Calculated properties

[WC] HfTi₃N₂ [Pmn2₁], (001)-plane biaxial strain: +1.2%: mean density of states in a window of roughly ±0.4 eV centred on EF = 0.530 states/eV per atom
[TPSS] ReTe₂ [Pa3̄] (remark: doubtful): mean density of states in a window of roughly ±0.4 eV centred on EF = 1.012 states/eV per atom
[rev-vdW-DF2] Nb₄S₃Se₄Te [P3m1]: mean density of states in a window of roughly ±0.4 eV centred on EF = 0.783 states/eV per atom
[PBE] HfNb3O8 [Immm], -2.4% biaxial strain in the (001) plane: mean density of states in a window of roughly ±0.4 eV centred on EF = 0.425 states/eV per atom
[PBEsol] β-Cu₂P₂O₇, pressurized to 3 GPa: mean density of states in a window of roughly ±0.4 eV centred on EF = 0.194 states/eV per atom, spin polarisation near the Fermi level = -31.20 %, largest local spin magnetic moment μ_spin = 0.611 μB
[PBEsol] NiAgIn2 [C2/m]: mean density of states in a window of roughly ±0.4 eV centred on EF = 0.400 states/eV per atom
[r2SCAN] NbZr₂W₃N₆ [P3m1]: mean density of states in a window of roughly ±0.4 eV centred on EF = 0.453 states/eV per atom
[SCAN] Mo₆Cu₇ [R3̄m]: mean density of states in a window of roughly ±0.4 eV centred on EF = 0.747 states/eV per atom
[MS2] PbGe2SnTe5 [P3m1], P3m1 order with 40% unlike pairs: mean density of states in a window of roughly ±0.4 eV centred on EF = 0.496 states/eV per atom
[r2SCAN] Nb₂CN [C2/m], ε_[100] = +4.5%, uniaxial: mean density of states in a window of roughly ±0.4 eV centred on EF = 0.330 states/eV per atom, strain energy = 28.68 meV atom⁻¹, σ_uniaxial (tensile > 0) = 16.88 GPa
[LDA] PbGe5C2 [P3m1], at 0.5 GPa: mean density of states in a window of roughly ±0.4 eV centred on EF = 0.198 states/eV per atom
[PBEsol] Mg₆CoNi₂ [P2]: mean density of states in a window of roughly ±0.4 eV centred on EF = 0.650 states/eV per atom, spin polarisation near the Fermi level = -24.54 %, largest local spin magnetic moment μ_spin = 0.846 μB